Calculated properties

Q: What does r2SCAN+D3(BJ) give for H3OCl (R3m)?
A: The ω_max(Γ) of the simulation cell is 3030 cm^-1.

Task: estimate the r2SCAN+D3(BJ)-ATM result for AgNa3Cl3Br (Pm-3m).
Answer: ω_max(Γ) of the simulation cell 218.5 cm^-1 and E_mix (ref. Na4Cl3Br and Ag4Cl3Br, both Pm-3m) 10.45 meV per atom

Task: estimate the PET-OMAD-S (machine-learned potential) result for MgSrGe (Pnma).
Answer: ω_max(Γ) of the simulation cell 243.0 cm^-1

Task: estimate the hybrid DFT (HSE06) result for AlGaZnS2O2 (C2).
Answer: ω_max(Γ) of the simulation cell 708.6 cm^-1 and E_mix (ref. ZnGaAlS4 and ZnGaAlO4, both I-4) 75.91 meV per atom

Q: What does PET-OMat-S (machine-learned potential) give for beta-NaS (P63/mmc)?
A: The ω_max(Γ) of the simulation cell is 432.2 cm^-1.

Task: estimate the DFT (r2SCAN) result for AgK3Rb2O2Te (Pmm2).
Answer: ω_max(Γ) of the simulation cell 535.1 cm^-1 and E_mix (ref. Rb5AgO2Te and K5AgO2Te, both P4/mmm) 4.048 meV per atom

Task: estimate the DFT-LDA result for Hg3CdTeSe3 (Cm).
Answer: ω_max(Γ) of the simulation cell 190.9 cm^-1 and E_mix (ref. CdHg3Se4 and CdHg3Te4, both I-42m) 6.006 meV per atom

Task: estimate the DFT (r2SCAN) result for In6PSb2As3 (C2).
Answer: ω_max(Γ) of the simulation cell 290.6 cm^-1 and E_mix (ref. In6PAs5 and In6PSb5, both C222) 13.12 meV per atom

Q: What does MACE-MPA-0 (machine-learned potential) give for CaAg2Sn2 (Fmmm)?
A: The ω_max(Γ) of the simulation cell is 177.3 cm^-1.

Q: What does DFT (r2SCAN) give for SnTiTeSSe2 (P1)?
A: The ω_max(Γ) of the simulation cell is 416.4 cm^-1 and the E_mix (ref. TiSnS2Se2 and TiSnTe2Se2, both C2) is 2.735 meV per atom.

Task: estimate the hybrid DFT (HSE06) result for TaFeO4 (I-4m2) (-1.2% biaxial strain in the (001) plane).
Answer: ω_max(Γ) of the simulation cell 978.5 cm^-1, strain energy E_s 3.641 meV per atom and mean in-plane stress (negative in compression) -3.943 GPa

Q: What does hybrid DFT (HSE06) give for Bi2Ca5O2 (P4/mmm)?
A: The ω_max(Γ) of the simulation cell is 437.4 cm^-1.

Q: What does SevenNet-0 (machine-learned potential) give for In4As3N (Pm-3m)?
A: The ω_max(Γ) of the simulation cell is 151.7 cm^-1.

Q: What does DFT (r2SCAN) give for Ba2ZnCd3O6 (C2)?
A: The ω_max(Γ) of the simulation cell is 558.4 cm^-1.

Task: estimate the MACE-MPA-0 (machine-learned potential) result for Al3Rh2 (I4/mmm).
Answer: ω_max(Γ) of the simulation cell 366.0 cm^-1

Task: estimate the vdW-DF3-opt2 result for Na2NiPd2Se4 (Fmmm).
Answer: ω_max(Γ) of the simulation cell 289.1 cm^-1